DFT results

HSE predicts that B3 BeSe (-3.6% strain along [111], no Poisson relaxation) has a calculated smallest valence-to-conduction band gap at the same k-point of 5.426 eV. In experiments on unstrained BeSe (zincblende, F-43m), the smallest direct gap is 5.5 eV (direct gap at zone centre).

GGA-PBE predicts that Ga5AlAs6 (C222) (+2% biaxial strain in the (001) plane, other dimensions held) has an energy difference ΔE with respect to the unstrained lattice of 8.161 meV/atom and a mean biaxial stress (tension positive) of 2.642 GPa.

GGA-PBE gives ordered NiGe0.5Si0.5 (Pmc2_1, no. 26) (-1% isotropic strain within the (010) plane) a cell length a of 3.376 Å, a cell parameter along the b axis of 5.805 Å, a c of 5.246 Å, a theoretical density of 7.046 g cm⁻³, a mean nearest-neighbour (NN) spacing of 2.312 Å and a shortest bond length from Si to its first coordination sphere of 2.284 Å.

GGA-PBEsol predicts that Cu2CdSnO4 (P312, no. 149) (+3% equibiaxial strain in (10-10), other strain components zero) has a calculated energy band gap of 0.0 eV.

GFN1-xTB (tight binding) gives ordered PbS0.25Se0.75 (P4/mmm, no. 123) (-4.5% strain along [001], no Poisson relaxation) (remark: without LO-TO splitting) a top zone-centre optical mode of 287 cm-1.

GGA-PBEsol gives BCT-ZnO (remark: doubtful) a direction-averaged optical dielectric constant of 5.387 and a direction-averaged n(0) of 2.321. Experimentally, ZnO (2H, P63mc) has an electronic permittivity of 3.72. Experimentally, ZnO (P63mc) has a refractive index of 2.01 (average index).

PET-OMat-S (machine-learned potential) predicts that ReBC (P6_3mc, no. 186) has a bulk modulus K of 365 GPa.

SevenNet-l3i5 (machine-learned potential) gives Mg5ZnO6 (R3) a mean atomic volume of 12 Å³ per atom.

SevenNet-l3i5 (machine-learned potential) predicts that HfSnSi4Ge6 (C222) has an enthalpy of formation of 0.1 eV per atom.

GGA-PBEsol gives CoNi2Si6 (Immm, no. 71) (+0.75% isotropic strain within the (001) plane) a calculated energy band gap of 0.0 eV.

HSE06@PBE predicts that Li2SrTaNbO7 (I4mm) has a calculated energy band gap of 3.6 eV.

PBE+D3(BJ) gives ordered ReS1.25Se0.75 (Pm, no. 6) (-4.5% isotropic strain within the (001) plane) a DOS near EF (about ±0.4 eV) of 0.290 states/eV per atom, an energy difference ΔE with respect to the unstrained lattice of 59.32 meV/atom and a mean biaxial stress (tension positive) of -11.75 GPa.